S at the Σ17 (530)[001] symmetric tilt grain boundary in bcc Mo, one solute atom per 0.87 nm² by RPBE (remark: only its sign in r2SCAN was checked against measurements) → Rice-Wang embrittlement energy per solute atom, signed negative for embrittlers and positive for cohesion enhancers, solute at its lowest-energy site on either fracture surface -2.21 eV
interstitial H at the (101)[010] symmetric tilt grain boundary in θ-CuAl2, area per solute atom of 0.92 nm² by r2SCAN (remark: not checked against measurements; a lower structure of the clean boundary exists) → Rice-Wang change in work of separation per solute atom, solute left in its as-cleaved position (negative if embrittling) -0.11 eV, ΔW_sep per unit area, no solute redistribution after cleavage -0.02 J/m2, ΔE_seg,FS of an interstitial solute from bulk CuAl2, no solute repositioning after cleavage (negative if bound) -0.25 eV
interfacial Nb in the Mo(110)/N-TiN(111) coincidence interface (N-terminated TiN), interfacial solute density of one atom per 0.98 nm², 14:13 surface cells in coincidence at 0.8°, TiN side strained by 0.2% and -2.7% by PBEsol (remark: the same calculation in r2SCAN missed its lab check; an idealized interface, with no sites tried inside the TiN; the fracture surfaces are metastable) → change in ideal work of separation per segregant atom, Rice-Wang thermodynamic model, segregant on the Mo fracture surface (negative if embrittling) 0.37 eV
Mg at the Σ13 (510)[001] STGB in fcc Cu, area per solute atom of 0.98 nm² by RPBE (remark: only its sign in r2SCAN was checked against measurements) → Rice-Wang embrittlement energy per solute atom, signed negative for embrittlers and positive for cohesion enhancers, solute at its lowest-energy site on either fracture surface 0.33 eV
Cu-doped (11-23)[1-100] symmetric tilt GB in hcp Ru, area per solute atom of 0.83 nm² by r2SCAN (remark: only its sign was checked against measurements; the host has moments that may be an artifact) → Rice-Wang embrittlement energy per solute atom, signed negative for embrittlers and positive for cohesion enhancers, solute at its lowest-energy site on either fracture surface -0.79 eV, solute-induced change in work of separation, with the solute at its most stable site on either fracture surface -0.15 J/m2
NiSi (MnP-type), (011) twin boundary, S on Ni site, area per solute atom of 0.66 nm² by RPBE (remark: not checked against measurements) → Rice-Wang embrittlement energy per solute atom, signed negative for embrittlers and positive for cohesion enhancers, solute at its lowest-energy site on either fracture surface -3.34 eV
Co at the Σ5 (210)[001] symmetric tilt grain boundary in fcc Rh, one solute atom per 0.81 nm² by RPBE (remark: only its sign in r2SCAN was checked against measurements) → Rice-Wang embrittlement energy per solute atom, signed negative for embrittlers and positive for cohesion enhancers, solute at its lowest-energy site on either fracture surface 0.04 eV
Cu substituting for Al at the Σ3 (112)[1-10] symmetric tilt grain boundary in RuAl with the CsCl structure, area per solute atom of 0.87 nm² by r2SCAN (remark: not checked against measurements; a lower, rearranged form isn't counted; the host has moments that may be an artifact) → Rice-Wang embrittlement energy per solute atom, signed negative for embrittlers and positive for cohesion enhancers, solute at its lowest-energy site on either fracture surface -0.25 eV, solute-induced change in work of separation, with the solute at its most stable site on either fracture surface -0.05 J/m2, surface segregation energy from a substitutional site in bulk RuAl, solute at its most stable site on either fracture surface (negative if bound) -0.60 eV
nitrogen incorporated interstitially at the coincidence phase boundary between (110)-oriented tetragonal MoSi2 and Si-terminated, (111)-oriented cubic (3C) SiC, interfacial solute density of one atom per 0.71 nm², 4:9 surface cells in coincidence at 0.1°, SiC side strained by -2% and -2.3% by PBEsol (remark: the same calculation in r2SCAN missed its lab check; an idealized interface, with no sites tried inside the SiC; includes a transfer of charge that parted faces wouldn't have) → Rice-Wang embrittlement energy per solute atom, signed negative for embrittlers and positive for cohesion enhancers, solute ending up on the SiC fracture surface -0.43 eV
V at the coincidence interface of Cu(111) with β-Si3N4(0001), one solute atom per 0.50 nm², matched at 9:1 surface cells, rotated by 0°, Si3N4 strained by -0.3% and -0.3% by RPBE (remark: the same calculation in r2SCAN missed its lab check; an idealized interface, with no sites tried inside the Si3N4; the fracture surfaces are metastable; the conductor would break within itself first) → change in ideal work of separation per segregant atom, Rice-Wang thermodynamic model, segregant on the Cu fracture surface (negative if embrittling) 0.84 eV
N impurity at the Mo(110)/bcc-Ta(110) coincidence-site-lattice interface, 1 solute per 0.63 nm², 9:8 surface unit cell match, twist angle 19.5°, Ta strain 1.1% and 1.1% by RPBE (remark: the same calculation in r2SCAN missed its lab check; an idealized interface, with no sites tried inside the Ta; an atom of the conductor has entered the other material) → change in ideal work of separation per segregant atom, Rice-Wang thermodynamic model, segregant on the Ta fracture surface (negative if embrittling) -1.70 eV
Co at the Cu(111)/TiN(111) coincidence interface with Ti-terminated TiN, interfacial solute density of one atom per 0.66 nm², 4:3 surface cells in coincidence at 30°, TiN side strained by -2.4% and -2.4% by r2SCAN (remark: this method missed its lab check; an idealized interface, with no sites tried inside the TiN; the conductor would break within itself first) → Rice-Wang embrittlement energy per solute atom, signed negative for embrittlers and positive for cohesion enhancers, solute ending up on the TiN fracture surface 0.46 eV, change in work of separation per unit area, solute on the TiN fracture surface 0.11 J/m2
Cl in place of Al at the NiAl(110) / TaN(0001) (WC-type, Ta-terminated) coincidence interface, interfacial solute density of one atom per 1.51 nm², 13:20 surface cells in coincidence at 16.1°, TaN side strained by 1.5% and -0.6% by r2SCAN (remark: this method missed its lab check; an idealized interface, with no sites tried inside the TaN; the host has moments that may be an artifact; the conductor would break within itself first) → Rice-Wang embrittlement energy per solute atom, signed negative for embrittlers and positive for cohesion enhancers, solute ending up on the TaN fracture surface -3.56 eV, change in work of separation per unit area, solute on the TaN fracture surface -0.38 J/m2
S solute at the Σ7(321)[-111] STGB of fcc Ir, area per solute atom of 0.83 nm² by RPBE (remark: only its sign in r2SCAN was checked against measurements) → Rice-Wang embrittlement energy per solute atom, signed negative for embrittlers and positive for cohesion enhancers, solute at its lowest-energy site on either fracture surface -2.97 eV
C substituting for Si at the coincidence interface of C54 TiSi2(001) with Si-terminated 3C-SiC(111), one solute atom per 0.59 nm², matched at 3:7 surface cells, rotated by 10.7°, SiC strained by 1.6% and 1%, with a the shortest axis and c the longest by RPBE (remark: the same calculation in r2SCAN missed its lab check; an idealized interface, with no sites tried inside the SiC; includes a transfer of charge that parted faces wouldn't have) → Rice-Wang embrittlement energy per solute atom, signed negative for embrittlers and positive for cohesion enhancers, solute ending up on the SiC fracture surface 0.89 eV
F at the Ir(111)/β-Si3N4(0001) coincidence interface, interfacial solute density of one atom per 1.60 nm², 25:3 surface cells in coincidence at 30°, Si3N4 side strained by 3.2% and 3.2% by PBEsol (remark: the same calculation in r2SCAN missed its lab check; an idealized interface, with no sites tried inside the Si3N4; includes a transfer of charge that parted faces wouldn't have) → Rice-Wang embrittlement energy per solute atom, signed negative for embrittlers and positive for cohesion enhancers, solute ending up on the Si3N4 fracture surface -2.22 eV
O interstitial at the (112)[1-10] symmetric tilt GB in C11b MoSi2, area per solute atom of 0.82 nm² by RPBE (remark: not checked against measurements) → Rice-Wang change in work of separation per solute atom, solute left in its as-cleaved position (negative if embrittling) -2.10 eV
tantalum at the coincidence interface of copper (111) with silicon-terminated 3C-SiC(111), interfacial solute density of one atom per 0.72 nm², 13:9 surface cells in coincidence at 13.9°, SiC side strained by -1.4% and -1.4% by PBEsol (remark: the same calculation in r2SCAN missed its lab check; an idealized interface, with no sites tried inside the SiC; the conductor would break within itself first) → change in ideal work of separation per segregant atom, Rice-Wang thermodynamic model, segregant on the Cu fracture surface (negative if embrittling) 0.77 eV
Σ5 (310)[001] symmetric tilt coincidence-site-lattice boundary in CsCl-type IrAl with W occupying the Ir site, area per solute atom of 0.85 nm² by RPBE (remark: not checked against measurements) → Rice-Wang embrittlement energy per solute atom, signed negative for embrittlers and positive for cohesion enhancers, solute at its lowest-energy site on either fracture surface 0.55 eV
Ti substituting for Si at the (112)[1-10] symmetric tilt grain boundary in C11b WSi2, one solute atom per 0.82 nm² by RPBE (remark: not checked against measurements) → Rice-Wang embrittlement energy per solute atom, signed negative for embrittlers and positive for cohesion enhancers, solute at its lowest-energy site on either fracture surface 0.42 eV